Calculated properties

With DFT (r2SCAN), we obtain for Al2Mo3O12 (aluminium molybdate) (R-3) a formation energy from the elements of -2.5 eV/atom.
With DFT (r2SCAN), we obtain for dysprosium cobalt boride (DyCo4B4) (P42/nmc) (remark: 4f moments left out; the magnetic order is undecided) a magnetic moment per atom of 0.0 μ_B/atom.
With DFT (r2SCAN), we obtain for the (110) surface plane of A15 trimolybdenum silicide (Pm-3n) a γ_surf of 2.8 J m-2.
Calculations on Mg3PdGe4O12 (P1) with DFT (r2SCAN) yield a bulk elastic modulus of 178 GPa.
With DFT (r2SCAN), we obtain for praseodymium nickel germanide (PrNi2Ge2) (I4/mmm) a formation energy from the elements of -0.7 eV/atom.
With DFT (r2SCAN), we obtain for strontium calcium oxide (Sr2Ca9O11) (P-1) an average volume per atom of 14 Å³ per atom.
Calculations on potassium lead bismuth fluoride (KPbBiF6) (P-6) with r2SCANh yield a computed smallest direct gap of 6.16 eV and a D_calc of 7.03 g/cm³.
Calculations on the Ba-Lu-In compound BaLu4In5 (P4/mmm) with DFT (PBE) yield a D_calc of 8.49 g/cm³, an energy above the lowest-energy combination of other phases of 29 meV atom⁻¹, a cohesive energy per atom of 3.40 eV/atom and a Fermi-level density of states of 0.64 per eV per atom.